Computed values

compound & symmetry & case & method & remark & magnetic moment [μB per atom] & experiment \\
\hline
CuS$_2$C$_2$O$_6$F$_6$ & P$\bar{1}$ & atomically thin sheet, 1L nanosheet & LDA & - & 0.0 & - \\
Er2Si2O7 & C2/m & - & HISS & - & 0.5 & - \\
NdIrP & I4$_1$md & - & BLYP+U & - & 1.0 & - \\
UCoGe & Pnma & (010) facet, film 6.5 angstroms in thickness & GGA-PBEsol & - & 0.3 & - \\
MgCo$_3$Al$_2$ & P4/mmm & (110) facet, film 4.0 angstroms in thickness & r²SCAN & - & 0.7 & - \\
MoFe$_2$Al & Fm$\bar{3}$m & (110) facet, film 10.2 angstroms in thickness & MGGAC & not the ground state; doubtful & 0.9 & - \\
MnSbSe$_2$Br & Pnma & (001) facet, film 12.7 angstroms in thickness & r²SCAN & not the ground state & 1.0 & - \\
MnO$_2$ & I4/m & (110) facet, film 20.6 angstroms in thickness & HSE & not the ground state & 1.0 & - \\
Hf$_2$CrN$_3$ & Immm & (001) facet, film 13.8 angstroms in thickness & GGA-PBEsol & - & 0.5 & - \\
CuCrO$_4$ & Cmcm & - & HSE & - & 0.2 & - \\
YRu$_2$GeSi & - & film, in (100) orientation,, ~8 Å thick, outermost Ru replaced by Co & HSE & - & 0.2 & - \\
BaVAs$_2$O$_8$ & C2/m & (100) facet, film 12.3 angstroms in thickness & r²SCAN & - & 0.0 & - \\
EuVO4 & - & (001) film, about 11 Å thick & r²SCAN & - & 1.0 & - \\
GeCr$_2$VSe$_4$S$_2$ & P1 & - & BEEF-vdW & - & 0.7 & - \\
Pt$_2$Pd$_2$Ni$_5$ & C2/m & (100) facet, film 10.4 angstroms in thickness & HISS & doubtful: the cells may be in different spin or electronic states, so their differences needn't come from the stated change & 0.6 & - \\
FeCo$_4$ & R$\bar{3}$m & - & PBEsol+SOC & - & 1.9 & Fe0.2Co0.8 (alloy): saturation moment per atom 1.95 μB \\
Ti$_4$Mn$_3$Ir & Pmmm & - & r²SCAN & doubtful & 0.2 & - \\
Ti3In2 & R-3m & (10-11) surface, 3.9 Å film & HSE & - & 0.8 & - \\
U$_2$Pd$_2$Sn & P4/mbm & - & r²SCAN & - & 1.0 & - \\
CoFeGe4 & Cmmm, orthorhombic & - & HSE & - & 0.3 & - \\
Fe2Al & I4/mmm & - & HISS & - & 1.8 & - \\
FeSb$_2$O$_6$ & - & film, in (100) orientation,, ~9 Å thick, outermost O replaced by S & r²SCAN & - & 0.4 & - \\
Ru$_2$CoAg & P3m1 & (11$\bar{2}$0) facet, film 5.4 angstroms in thickness & r²SCAN & - & 0.8 & - \\
CoPt$_2$Ni & - & film, in (100) orientation,, film thickness ca. 9 Å, Miller indices {110} in the underlying tetragonal lattice, Sn substitution at the outermost Pt positions & HSE & - & 0.8 & - \\
FeIn$_2$Se$_4$ & I$\bar{4}$2m & (101) facet, film 15.4 angstroms in thickness & HSE & - & 0.6 & - \\
PuI$_3$ & Cmcm & atomically thin sheet, layer count 2 & LDA+U & - & 1.2 & - \\
V2O3 & R-3 & (11-20) surface, 4.8 Å film & GGA-PBEsol & - & 0.4 & - \\
NdCoGe2 & Cmcm & (001) surface, 4.1 Å film & GGA-PBEsol & - & 0.8 & - \\
AgCoCl$_3$ & Cmc2$_1$ & atomically thin sheet, layer count 2 & GGA-PBEsol & not the ground state & 0.6 & - \\
MnCoGa & I4mm & (100) surface, 5.9 Å film & HSE & - & 1.8 & - \\
Co$_2$Pt$_3$Cu & P4/mmm & (101) facet, film 10.4 angstroms in thickness & EV93 & - & 0.8 & - \\
Rh$_4$Ni$_3$Sn & I4/mmm & - & GGA-PBEsol & doubtful & 0.2 & - \\